r²SCAN predicts that monoclinic Ca2CrN3 (calcium chromium nitride) in C2/c has a NN Cr–N separation of 1.73 Å and a NN Ca–N separation of 2.41 Å.

r²SCAN gives orthorhombic intermetallic Ti3Rh in Immm a NN Ti–Rh separation of 2.66 Å.

r²SCAN gives ZrP2 in P4/nmm a shortest P–P distance of 2.52 Å and a NN Zr–P separation of 2.69 Å.

r²SCAN predicts that triclinic Bi6ZnO20As4 in P1 has a NN As–O separation of 1.68 Å, a NN Zn–O separation of 2.00 Å and a NN Bi–O separation of 2.09 Å.

r2SCAN+rVV10 predicts that Ag5RhBr12 in C2/m has a NN Rh–Br separation of 2.49 Å and a NN Ag–Br separation of 2.58 Å.

r2SCAN+rVV10 gives monoclinic NaH2ICl8 in C2/m a NN H–Cl separation of 1.30 Å, a NN I–Cl separation of 2.48 Å and a NN Na–Cl separation of 2.76 Å.

r²SCAN predicts that cubic intermetallic MgIrZn2 in Fm-3m has a NN Ir–Zn separation of 2.66 Å and a NN Mg–Zn separation of 2.66 Å.

r2SCAN+U gives orthorhombic Sr3Ti2O6 (strontium titanium oxide) in Immm a NN Ti–O separation of 1.95 Å and a NN Sr–O separation of 2.45 Å.

r2SCAN+rVV10 gives monoclinic KPb2YBr8 (potassium lead yttrium bromide) in P2/m a NN Y–Br separation of 2.79 Å, a NN Pb–Br separation of 2.94 Å and a NN K–Br separation of 3.16 Å.

r²SCAN predicts that tetragonal MgNiAs (magnesium nickel arsenide) in P4/nmm has a NN Ni–As separation of 2.42 Å and a NN Mg–As separation of 2.69 Å.

r²SCAN gives rhombohedral intermetallic CaAg3 in R-3m a shortest Ag–Ag distance of 2.80 Å and a NN Ca–Ag separation of 3.24 Å.

r²SCAN predicts that Pd3Pt4In2 in C2/m has a shortest Pt–Pt distance of 2.77 Å, a NN Pd–In separation of 2.78 Å, a NN Pd–Pt separation of 2.81 Å and a NN Pt–In separation of 2.81 Å.

r2SCAN+rVV10 gives monoclinic Au2Ba4AsP in P2/m a NN Ba–P separation of 3.19 Å, a NN Ba–As separation of 3.23 Å and a NN Ba–Au separation of 3.40 Å.

r²SCAN predicts that La3Nb2P2N4 in I4/mmm has a NN Nb–N separation of 2.09 Å, a NN Nb–P separation of 2.42 Å and a NN La–N separation of 2.68 Å.

r²SCAN predicts that rhombohedral NaAgB2F8 in R-3 has a NN B–F separation of 1.40 Å, a NN Na–F separation of 2.40 Å and a NN Ag–F separation of 2.63 Å.

r2SCAN+U gives trigonal BiMnInO6 (bismuth manganese indium oxide) in P-31c a NN Mn–O separation of 1.90 Å, a NN Bi–O separation of 2.10 Å and a NN In–O separation of 2.20 Å.

r²SCAN predicts that Hf2TaFe3 in P4/mmm has a NN Ta–Fe separation of 2.64 Å and a NN Hf–Fe separation of 2.70 Å.

r2SCAN+U gives LiNiIrF6 in P42nm a NN Li–F separation of 1.99 Å, a NN Ni–F separation of 2.00 Å and a NN Ir–F separation of 2.01 Å.

r²SCAN predicts that tetragonal La2Pt4In3Ge (lanthanum platinum indium germanide) in P-4m2 has a NN Pt–Ge separation of 2.62 Å, a NN Pt–In separation of 2.62 Å and a NN La–Pt separation of 3.43 Å.

r2SCAN+rVV10 predicts that triclinic Ti7Te12 (titanium telluride) in P-1 has a NN Ti–Te separation of 2.73 Å.

r²SCAN gives Ba3Au4In4 in Immm a NN Au–In separation of 2.77 Å and a NN Ba–Au separation of 3.58 Å.

r2SCAN+rVV10 gives trigonal RbNaPuBr6 (rubidium sodium plutonium bromide) in P-31c a NN Pu–Br separation of 2.76 Å, a NN Na–Br separation of 2.93 Å and a NN Rb–Br separation of 3.36 Å.

r²SCAN predicts that hexagonal Sc2Co12Si7 (scandium cobalt silicide) in P-6 has a NN Co–Si separation of 2.17 Å and a NN Sc–Si separation of 2.82 Å.

r²SCAN gives Zr4Ti2C3S3 in C2/c a NN Ti–C separation of 2.19 Å, a NN Zr–C separation of 2.29 Å and a NN Ti–S separation of 2.62 Å.